Simulation summary

Formula	Space group	Case	Theory	Remark	Result
(110) tetragonal Sn4BiTe5 surface	I4/m	slab thickness = 21.1 Å	DFT-r2SCAN	-	mean distance to the nearest neighbour 3.043 Å; distance between the film's outermost nuclei 19.71 Å; shortest distance between two atoms 2.936 Å
Sc3Ni2Ga	P4/mmm	(110) surface, 11.2 Å film	DFT-r2SCAN	-	mean distance to the nearest neighbour 2.653 Å; distance between the film's outermost nuclei 9.174 Å; shortest distance between two atoms 2.475 Å
(010) monoclinic CoNi2Se4 surface	C2/m	slab thickness = 5.4 Å	DFT-r2SCAN	-	mean distance to the nearest neighbour 2.294 Å; distance between the film's outermost nuclei 3.927 Å; shortest distance between two atoms 2.237 Å
(100) tetragonal Rb4IrO4 surface	I4/m	slab thickness = 8.2 Å	DFT-HSE06	not the ground state	mean distance to the nearest neighbour 2.292 Å; distance between the film's outermost nuclei 8.046 Å; shortest distance between two atoms 1.891 Å
(100) tetragonal In2GaTe2Se surface	I4mm	slab thickness = 8.4 Å	DFT-r2SCAN	-	mean distance to the nearest neighbour 2.741 Å; distance between the film's outermost nuclei 7.612 Å; shortest distance between two atoms 2.426 Å
BeZnS2	Pmn21	(110) surface, 9.7 Å film	DFT-HSE06	-	mean distance to the nearest neighbour 2.099 Å; distance between the film's outermost nuclei 8.771 Å; shortest distance between two atoms 1.898 Å
NaIrS2	P-3m1	(11-20) surface, 3.6 Å film	DFT-r2SCAN	-	mean distance to the nearest neighbour 2.414 Å; distance between the film's outermost nuclei 2.404 Å; shortest distance between two atoms 2.280 Å
SrIrNiSb2	-	(100) thin film, about 11 Å thick, orientation given in the ordered crystal's axes, with rhodium in place of the outermost iridium	DFT-PBEsol	-	mean distance to the nearest neighbour 2.656 Å; height between the outermost atoms 9.684 Å; distance from a replaced site to the nearest atom of the rest of the film 2.538 Å
(101) tetragonal Sr2YCu3O6 surface	P4/mmm	slab thickness = 3.6 Å	DFT-r2SCAN	-	mean distance to the nearest neighbour 1.981 Å; distance between the film's outermost nuclei 2.442 Å; shortest distance between two atoms 1.740 Å
(001) monoclinic Ni3Cu4 surface	C2/m	slab thickness = 15.6 Å	DFT-r2SCAN	-	mean distance to the nearest neighbour 2.388 Å; distance between the film's outermost nuclei 14.99 Å; shortest distance between two atoms 2.344 Å
(11-20) trigonal CaTlSbCl6 surface	P312	slab thickness = 14.0 Å	DFT-HSE06	-	mean distance to the nearest neighbour 2.645 Å; distance between the film's outermost nuclei 13.15 Å; shortest distance between two atoms 2.428 Å
V7Ru5	Cmmm	(010) surface, 18.9 Å film	DFT-r2SCAN	-	mean distance to the nearest neighbour 2.523 Å; distance between the film's outermost nuclei 16.91 Å; shortest distance between two atoms 2.425 Å
Ti4IrCu	-	(110) thin film, roughly 8 Å in thickness, outermost Cu sites occupied by Li	DFT-PBEsol	-	mean distance to the nearest neighbour 2.612 Å; height between the outermost atoms 8.631 Å; distance from a replaced site to the nearest atom of the rest of the film 2.947 Å
(100) tetragonal SrRuPF surface	P4/nmm	slab thickness = 8.0 Å	DFT-r2SCAN	-	mean distance to the nearest neighbour 2.340 Å; distance between the film's outermost nuclei 6.165 Å; shortest distance between two atoms 2.253 Å
InAsF6	R-3	(11-20) surface, 7.6 Å film	DFT-r2SCAN	-	mean distance to the nearest neighbour 1.867 Å; distance between the film's outermost nuclei 6.376 Å; shortest distance between two atoms 1.718 Å
(100) tetragonal SrBe2N2 surface	I4/mcm	slab thickness = 11.2 Å	DFT-HSE06	-	mean distance to the nearest neighbour 1.781 Å; distance between the film's outermost nuclei 10.04 Å; shortest distance between two atoms 1.497 Å
monoclinic InGa3TeSe3	Cm	2D sheet, layer number N = 1	HSE06+D3	-	mean distance to the nearest neighbour 2.518 Å; height between the outermost atoms 5.241 Å; lattice constant a 3.898 Å; lattice constant b 6.751 Å
(100) tetragonal Ti3Au4 surface	I4/mmm	slab thickness = 8.4 Å	DFT-r2SCAN	-	mean distance to the nearest neighbour 2.709 Å; distance between the film's outermost nuclei 6.790 Å; shortest distance between two atoms 2.674 Å
(11-20) rhombohedral Tl2MnSnCl6 surface	R-3	slab thickness = 11.1 Å	DFT-PBEsol	not the ground state	mean distance to the nearest neighbour 2.595 Å; distance between the film's outermost nuclei 10.18 Å; shortest distance between two atoms 2.335 Å
(001) orthorhombic BaCuSn2 surface	Cmcm	slab thickness = 6.9 Å	DFT-r2SCAN	-	mean distance to the nearest neighbour 2.876 Å; distance between the film's outermost nuclei 5.054 Å; shortest distance between two atoms 2.630 Å
(010) orthorhombic YPd3Au4 surface	Immm	slab thickness = 10.3 Å	DFT-r2SCAN	-	mean distance to the nearest neighbour 2.837 Å; distance between the film's outermost nuclei 8.494 Å; shortest distance between two atoms 2.786 Å
(001) orthorhombic AgCuAu2Sn2 surface	Immm	slab thickness = 20.3 Å	DFT-r2SCAN	-	mean distance to the nearest neighbour 2.777 Å; distance between the film's outermost nuclei 18.26 Å; shortest distance between two atoms 2.713 Å
Ca2BiF	P21/c	(001) surface, 13.8 Å film	DFT-HSE06	-	mean distance to the nearest neighbour 2.495 Å; distance between the film's outermost nuclei 12.20 Å; shortest distance between two atoms 2.146 Å
monoclinic RuInI6	C2	2D sheet, thickness of 2 layers	rev-vdW-DF2	-	mean distance to the nearest neighbour 2.723 Å; height between the outermost atoms 9.655 Å; mean spacing of the layers 6.467 Å
(001) tetragonal Sc2MoO6 surface	P4_2/mnm	slab thickness = 18.5 Å	DFT-HSE06	-	mean distance to the nearest neighbour 1.927 Å; distance between the film's outermost nuclei 16.75 Å; shortest distance between two atoms 1.829 Å
(010) monoclinic YAu6Al surface	C2/m	slab thickness = 8.6 Å	DFT-PBEsol	-	mean distance to the nearest neighbour 2.678 Å; distance between the film's outermost nuclei 6.874 Å; shortest distance between two atoms 2.529 Å
(001) orthorhombic PtSi surface	-	slab thickness = 11.8 Å	DFT-r2SCAN	-	mean distance to the nearest neighbour 2.402 Å; distance between the film's outermost nuclei 10.92 Å; shortest distance between two atoms 2.360 Å
(110) orthorhombic SrScCuSSe2 surface	Cmcm	slab thickness = 11.2 Å	DFT-r2SCAN	-	mean distance to the nearest neighbour 2.478 Å; distance between the film's outermost nuclei 10.52 Å; shortest distance between two atoms 2.229 Å
(110) tetragonal Ru4Ir5 surface	I4/mmm	slab thickness = 11.4 Å	DFT-r2SCAN	-	mean distance to the nearest neighbour 2.612 Å; distance between the film's outermost nuclei 9.405 Å; shortest distance between two atoms 2.588 Å
TiRh2Al3	-	(110) film, about 8 Å thick (on the ordered crystal's own axes), with Cu for the outermost Al	DFT-PBEsol	-	mean distance to the nearest neighbour 2.502 Å; height between the outermost atoms 6.290 Å; distance from a replaced site to the nearest atom of the rest of the film 2.555 Å
In2Al2NP3	P3m1	(11-20) surface, 3.8 Å film	DFT-r2SCAN	-	mean distance to the nearest neighbour 2.202 Å; distance between the film's outermost nuclei 2.884 Å; shortest distance between two atoms 2.042 Å
monoclinic HfSSe	C2/c	2D sheet, layer number N = 1	HSE06+D3	-	mean distance to the nearest neighbour 2.573 Å; height between the outermost atoms 3.171 Å; lattice constant a 6.376 Å; lattice constant b 7.358 Å